rutile (TiO₂), complex formed by an interstitial H atom and an interstitial H atom (Hᵢ–Hᵢ), charge 0, spin 1, about C1 symmetry, nucleus: Ti with 6 O at 1.99 to 2.04 Å, 5.46 Å from the atom with the most spin; r2SCAN on HSE06 geometries; atomic spin population (Voronoi partitioning): 0.483 electrons
4H-SiC, complex formed by Si-site B and a native C interstitial (B_Si–Cᵢ), 4H polytype, charge 0, spin 1/2, on the hexagonal site of Si, about Cs symmetry, nucleus: C with 1 C at 1.52 Å and 3 Si at 1.86 to 1.99 Å, 1.52 Å from the atom with the most spin; r2SCAN on HSE06 geometries; atomic spin population (Voronoi partitioning): 0.019 electrons
low quartz (SiO₂), complex formed by Si-site Ga and O-site N (Ga_Si–N_O), charge 0, spin 1, about C1 symmetry, nucleus: Si with 3 O at 1.59 Å and 1 N at 1.77 Å, 1.77 Å from the atom with the most spin; HSE06; atomic spin population (Voronoi partitioning): 0.009 electrons; Ns↑ − Ns↓ in the atom's PAW sphere: -0.006 electrons; PAW-sphere p spin population of the atom: -0.011 electrons; atomic d spin population ρd (PAW sphere): 0.007 electrons
B1 MgO, O-site P (P_O), charge 0, spin 1/2, about D3d symmetry, nucleus: P with 6 Mg at 2.31 Å, part of the defect and with the most spin; HSE06; atomic spin population (Voronoi partitioning): 0.594 electrons; Ns↑ − Ns↓ in the atom's PAW sphere: 0.007 electrons; PAW-sphere p spin population of the atom: 0.387 electrons; atomic d spin population ρd (PAW sphere): 0.001 electrons
diamond cubic Si [Fd-3m, #227], substitutional Cd (Cd_Si), charge +1, spin 3/2, about Td symmetry, nucleus: Cd with 4 Si at 2.58 Å, part of the defect and with the most spin; HSE06; atomic spin population (Voronoi partitioning): 0.367 electrons; Ns↑ − Ns↓ in the atom's PAW sphere: -0.014 electrons; PAW-sphere p spin population of the atom: 0.213 electrons; atomic d spin population ρd (PAW sphere): 0.032 electrons; f-electron spin density integrated over the atomic PAW sphere: 0.003 electrons
monoclinic HfO2 [P21/c], interstitial B, charge 0, spin 1/2, about C1 symmetry, nucleus: O with 1 B at 1.50 Å and 3 Hf at 2.11 to 2.35 Å, 1.5 Å from the atom with the most spin; r2SCAN on HSE06 geometries (remark: this charge is never the stable one); atomic spin population (Voronoi partitioning): 0.073 electrons
diamond-cubic Ge [Fd-3m, #227], complex formed by a single vacancy and a single vacancy (V_Ge–V_Ge), at the measured lattice, charge -2, spin 1, about C2h symmetry, nucleus: Ge with 3 Ge at 2.49 to 2.51 Å, 3.35 Å from the atom with the most spin, mean of 2 alike; HSE06 (remark: the ground state is unsure; probably depends on the cell's size); atomic spin population (Voronoi partitioning): 0.107 electrons; Ns↑ − Ns↓ in the atom's PAW sphere: 0.034 electrons; PAW-sphere p spin population of the atom: 0.035 electrons; atomic d spin population ρd (PAW sphere): 0.001 electrons
cubic C [Fd-3m, #227], substitutional Ti (Ti_C), charge -1, spin 1/2, about D2d symmetry, nucleus: C with 4 C at 1.54 Å, 4.36 Å from the atom with the most spin, mean of 8 alike; r2SCAN on HSE06 geometries; atomic spin population (Voronoi partitioning): 0.002 electrons
hafnon (HfSiO₄), Hf-site vacancy (V_Hf), charge +2, spin 1, about C2 symmetry, nucleus: Si with 4 O at 1.60 to 1.70 Å, 1.7 Å from the atom with the most spin, mean of 2 alike; DD-PBE0 on HSE06 geometries (remark: the state is in doubt); atomic spin population (Voronoi partitioning): -0.005 electrons
beta-Si₃N₄, Si-site Fe (Fe_Si), charge 0, spin 2, about Cs symmetry, nucleus: Fe with 4 N at 1.81 to 1.86 Å, part of the defect and with the most spin; HSE06 (remark: the ground state is unsure); atomic spin population (Voronoi partitioning): 3.510 electrons; Ns↑ − Ns↓ in the atom's PAW sphere: 0.016 electrons; PAW-sphere p spin population of the atom: 0.077 electrons; atomic d spin population ρd (PAW sphere): 3.350 electrons
wurtzite GaN, complex formed by a Ga-site vacancy and an interstitial H atom (V_Ga–Hᵢ), charge -1, spin 1/2, about C1 symmetry, nucleus: Ga with 4 N at 1.92 to 1.95 Å, 1.94 Å from the atom with the most spin; r2SCAN on HSE06 geometries; atomic spin population (Voronoi partitioning): -0.004 electrons
monoclinic ordered Hf₀.₅Zr₀.₅O₂ [Pc, #7], complex formed by an O-site vacancy and an interstitial H atom (V_O–Hᵢ), polar orthorhombic phase, Hf and Zr in alternate (001) planes, charge -2, spin 1/2, on the O site with 1 Hf and 2 Zr at a mean 2.11 Å, about C1 symmetry, nucleus: Zr with 1 H at 2.10 Å and 6 O at 2.10 to 2.75 Å, 3.17 Å from the atom with the most spin; HSE06; atomic spin population (Voronoi partitioning): 0.268 electrons; Ns↑ − Ns↓ in the atom's PAW sphere: 0.027 electrons; PAW-sphere p spin population of the atom: 0.002 electrons; atomic d spin population ρd (PAW sphere): 0.174 electrons; f-electron spin density integrated over the atomic PAW sphere: 0.001 electrons
Si2N2O [Cmc21], Ti on Si's site, charge -2, spin 1, about C1 symmetry, nucleus: Si with 1 O at 1.64 Å and 3 N at 1.65 to 1.75 Å, 3.07 Å from the atom with the most spin; PBEsol on HSE06 geometries (remark: this charge is never the stable one; the ground state is unsure); atomic spin population (Voronoi partitioning): 0.015 electrons
zinc-blende GaP [F-43m], vacancy of Ga next to a vacancy of P, charge +1, spin 1/2, about Cs symmetry, nucleus: Ga with 4 P at 2.35 to 2.38 Å, 2.35 Å from the atom with the most spin; PBEsol on HSE06 geometries; atomic spin population (Voronoi partitioning): 0.008 electrons
rutile GeO2 [P42/mnm], F on O's site next to a vacancy of Ge, charge -2, spin 1/2, about Cs symmetry, nucleus: F with 2 Ge at 1.90 to 1.91 Å, part of the defect, 3.97 Å from the atom with the most spin; HSE06; atomic spin population (Voronoi partitioning): 0.000 electrons
monoclinic InGaZnO₄ [P2/m, #10], complex formed by In-site Hf and a Zn-site vacancy (Hf_In–V_Zn), Ga and Zn ordered in rows, charge 0, spin 1/2, on the In site with 6 O at a mean 2.19 Å, about C1 symmetry, nucleus: Hf with 7 O at 2.00 to 2.44 Å, part of the defect, 4.31 Å from the atom with the most spin; PBEsol on HSE06 geometries (remark: this charge is never the stable one); atomic spin population (Voronoi partitioning): -0.001 electrons
zinc-blende InP, In-site vacancy (V_In), charge 0, spin 1/2, about Cs symmetry, nucleus: In with 3 P at 2.59 to 2.70 Å and 1 In at 3.09 Å, 3.65 Å from the atom with the most spin, mean of 2 alike; HSE06 (remark: a lower, rearranged state exists; the state is in doubt); atomic spin population (Voronoi partitioning): 0.065 electrons; Ns↑ − Ns↓ in the atom's PAW sphere: 0.018 electrons; PAW-sphere p spin population of the atom: 0.019 electrons; atomic d spin population ρd (PAW sphere): 0.011 electrons
beta-Ga2O3 [C2/m], Si on Ga's site next to a vacancy of Ga, charge -1, spin 1/2, on the Ga site with 4 O at a mean 1.84 Å and the Ga site with 4 O at a mean 1.84 Å, about Cs symmetry, nucleus: Si with 6 O at 1.74 to 1.86 Å, part of the defect, 3.82 Å from the atom with the most spin; HSE06 (remark: this charge is never the stable one); atomic spin population (Voronoi partitioning): 0.000 electrons